Within DFT-r2SCAN, Hg₂LaRh (Cmcm) is found to have an average energy of a set of vacancies of 1.13 eV.

Within DFT-r2SCAN, the (11-20) surface of MgZnSeS (P3m1) (remark: on (11−20), next to S and Zn) is found to have an activation barrier Ea for H₂(ads) dissociation calculated with the r2SCAN functional of 1.37 eV, a r2SCAN activation energy for H₂ dissociation from the gas phase of 1.222 eV, an E_ads(dissociated H₂, adjacent fragments, r2SCAN) of 1.18 eV and a r2SCAN transition-state energy for H₂ dissociation of 1.22 eV.

Within DFT-r2SCAN, C₄O₂Zr₉ (P-3c1) is found to have a calculated density of 6.61 g/cc, an energy relative to competing phases of 106 meV/atom, a cohesive energy of the solid of 7.11 eV/atom and an electronic DOS g(EF) of 0.71 per eV per atom.

CaPd3Bi2 (C2/m) was studied in DFT-r2SCAN, where its bulk elastic modulus equals 74 GPa.